First-principles data

Cl3Ti, free-standing 2D crystal / DFT-PBEsol / DOS within ~0.2 eV of E_F: 0.641 states/eV per atom / spin polarization ratio near the Fermi energy: 99.81 % / largest local spin magnetic moment μ_spin: 0.724 Bohr magnetons
Sc3As2Se in P-3m1 / SCAN / DOS within ~0.2 eV of E_F: 0.281 states/eV per atom
Zn8Ge in I4/mmm / DFT-r2SCAN / DOS within ~0.2 eV of E_F: 0.271 states/eV per atom
C2CaMn2 in Fddd, FM spin arrangement / optB88-vdW / DOS within ~0.2 eV of E_F: 0.680 states/eV per atom / spin polarization ratio near the Fermi energy: -53.58 % / largest local spin magnetic moment μ_spin: 0.818 Bohr magnetons
In2Te in Fmm2, +1.8% shear strain between [100] and [010] / DFT-PBEsol / DOS within ~0.2 eV of E_F: 0.375 states/eV per atom / ⟨v_F⟩: 7.722 10⁵ m/s / strain-induced change in total energy: 0.850 meV/atom / stress in shear: 0.509 GPa
TaIrCo4 in F-43m / mBEEF / DOS within ~0.2 eV of E_F: 0.971 states/eV per atom / spin polarization ratio near the Fermi energy: -44.80 % / largest local spin magnetic moment μ_spin: 1.775 Bohr magnetons
AlFeRuTi in F-43m / DFT-PBEsol / DOS within ~0.2 eV of E_F: 0.916 states/eV per atom / ⟨v_F⟩: 2.504 10⁵ m/s / spin polarization ratio near the Fermi energy: -54.45 % / polycrystalline shear modulus in the Voigt-Reuss-Hill approximation: 100.9 GPa / modulus of elasticity (Hill average): 260.6 GPa / elastic stiffness constant C11: 332.4 GPa
B2 MnPd in Pm-3m, (001) biaxial strain, ε = +2.4% / DFT (LDA) (remark: not the ground state) / DOS within ~0.2 eV of E_F: 0.534 states/eV per atom / ⟨v_F⟩: 5.300 10⁵ m/s / spin polarization ratio near the Fermi energy: -47.54 % / largest local spin magnetic moment μ_spin: 3.783 Bohr magnetons / ⟨σ_∥⟩ (tension positive): 1.146 GPa [expt.: unstrained MnPd (CuAuI type, P4/mmm): ordered moment = 4.4 μB (for Mn, 298 K, neutron diffraction)]
CoFe6Ni in Cmmm, under +2.25% shear between [010] and [100] / DFT-HSE06 / DOS within ~0.2 eV of E_F: 0.427 states/eV per atom / spin polarization ratio near the Fermi energy: -47.76 % / largest local spin magnetic moment μ_spin: 3.115 Bohr magnetons / strain-induced change in total energy: 1.594 meV/atom / stress in shear: 1.645 GPa
Cu4GaPd in F-43m / rVV10 / DOS within ~0.2 eV of E_F: 0.336 states/eV per atom
Al3CoNi in P3m1 / DFT (LDA) / DOS within ~0.2 eV of E_F: 0.531 states/eV per atom
Hf2Mn3Mo in R-3m / r2SCAN+SOC (remark: doubtful) / DOS within ~0.2 eV of E_F: 0.594 states/eV per atom / largest local spin magnetic moment μ_spin: 2.204 Bohr magnetons / max. abs. orbital moment on a single atom: 0.039 Bohr magnetons